DFT results

With r2SCAN+U, we obtain for Fe5NiO24P6 (No. 1) a m*_DOS (electrons) of 14 m0, a Nc at 300 K of 1.3e+21 cm⁻³, a gap to the next-higher conduction band in the same spin channel of 1.54 eV, a hole effective mass of 15 m0, a hole DOS mass mdh of 12 m0 and a valence-band effective DOS at 300 K of 1.1e+21 cm⁻³.